First-principles data

* amorphous Ga-Zn-O with Ga:Zn = 5:1, Ga atom (neighbours O at 1.84, 1.84 and 1.94 Å; nearest metal Ga at 3.01 Å; 1.75 Å from the defect) with the most spin in its sphere at an O vacancy (charge +1; the missing O was bonded to 3 Ga; nearest metals Ga at 1.8 Å, Ga at 1.9 Å, Ga at 2.9 Å, Zn at 3.7 Å and Ga at 3.7 Å): LAK on r2SCAN geometries (remark: a learned potential made the glass; this form is never the stable one in HSE06) l = 0 component of the spin population in the atom's PAW augmentation sphere 0.160 electrons, p component of the local spin magnetization in the PAW sphere 0.122 electrons, d spin density integrated over the atom's PAW sphere -0.004 electrons